Simulation summary

optPBE-vdW gives trigonal Hf$_{2}$S (#164) a volume per atom of 19.6 A^3/atom.

AM05 predicts that tetragonal CaIrSn (#129) (at a pressure of 6 GPa) has a volume per atom of 21.0 A^3/atom.